A (0001) slab of Mg3Zr4N7 in R3m was studied in r2SCAN, where its γ_surf equals 1.6 J/m².
ThPt3Al2 in P6/mmm was studied in r2SCAN, where its bulk modulus equals 179 GPa.
CsTa8Si2Te8 in P4/m (no spin) was studied in r2SCAN+rVV10, where its D_calc equals 8.60 g cm⁻³, its cohesive energy per atom equals 5.78 eV/atom and its Fermi-level density of states equals 0.131 per eV per atom.
Within r2SCAN, with faces that a learned potential relaxed and DFT didn't, Nd2MgAg2 in P4/mbm (face: (0 0 1)) is found to have a 5 nm particle formation energy from slabs optimized with a machine learning potential rather than DFT of -0.044 eV/atom.